formula  system  method  remark  log10(R_Ru(0001)/R_Si3N4) for uptake at 150 °C  log10(R_Ru(0001)/R_Si3N4) for uptake at 250 °C  log10(R_Ru(0001)/R_Si3N4) for uptake at 350 °C
pristine Ru(0001) compared with an amorphous Si3N4 surface carrying 4.3 NH2 and 4.3 NH groups per nm²  initial uptake of bis(ethylcyclopentadienyl)ruthenium after the inhibitor 1-hexyne (100 Pa; a layer with a one-molecule gap in each cell wherever it stays), at 10 Pa precursor  transition-state theory on r2SCAN+rVV10 (no better than guessing on published processes)  this method missed its lab check on sticking probabilities; first steps on ideal surfaces, not a film's selectivity; one patch of a glass that a learned potential made; the slab has a lower form; this approach missed its lab check on selectivity; uptake on Ru(0001) is rough; uptake on Si3N4 is rough  -2.0  -1.7  -1.4